DFT results

## Y5Rh2Pt (space group Fmmm), neutral Y-on-Rh antisite, 32-atom cell
r²SCAN results
electronic density of states near the Fermi level (within about 0.4 eV): 0.916 states/eV per atom

## orthorhombic La$_4$SbSe$_2$S (space group No. 74), (110) facet, t$_{film}$ = 15.2 Å
HISS results
work function: 2.61 eV

## orthorhombic TaBa$_2$As$_3$ (space group No. 63), (100) facet, t$_{film}$ = 12.8 Å
r²SCAN results
mean nearest-neighbor separation: 2.783 Å
separation of the film's two opposite outermost atomic planes: 10.52 Å
shortest interatomic distance: 2.490 Å

## V$_2$MgO$_2$F$_8$, v$_\text{F}$[0] defect (site 2 of 3) in a sheet, simulation box of 26 atoms
r²SCAN results
M$_{tot}$ per cell: 1 μ_B
maximum local spin moment: 0.411 μ_B